Computed values

Compound	System	Theory	Remark	pre-reaction adsorption energy (negative = energetically favorable) [eV]	Energy of the separated products relative to the separated reactants [eV]	E(separated products) − E(separated reactants) at the best site found [eV]	Reaction energy from isolated reactants to adsorbed products (before desorption) [eV]	Energy change on desorption of the product molecule (adsorbed → gas) [eV]
amorphous InGaZnO4 with a surface OH density of 6.9 nm⁻²	reaction O-GaCl2* + H2O → O-GaCl(OH)* + HCl (co-reactant's ligand exchange; following O-H* + GaCl3 → O-GaCl2* + HCl; the grafted Ga is bonded to one O and one OH of the surface), 1.16 nm² supercell	rev-vdW-DF2//r2SCAN+rVV10	not checked against measurements; one patch of a glass that a learned potential made	-0.81	0.68	0.50	0.25	0.44